Simulation summary

| Crystal | Space group | Case | Method | Remark | Formation energy relative to that of Cu's most stable site (extreme Ni-rich limit, where a native defect costs no energy) [eV] | Formation energy relative to that of Cu's most stable site (extreme Si-rich limit, where a native defect costs no energy) [eV] | Formation energy relative to that of Cu's most stable site (chemical potentials midway between their two extremes) [eV] |
|---|---|---|---|---|---|---|---|
| NiSi2 | Fm-3m, cubic | Cu interstitial defect | GGA-PBEsol | not checked against measurements; the real crystal may never be dilute in its defects | 2.61 | 2.54 | 2.25 |
| Ni2Si | Pnma | Cu on Ni's site, the 4c Ni site whose nearest neighbor is Si at 2.29 Å | RPBE | not checked against measurements | 1.05 | 0.12 | 0.12 |